Computed values

HgMg5STe5 in Cm by PBEsol -> average distance from Te to its 4 nearest neighbors 2.786 Å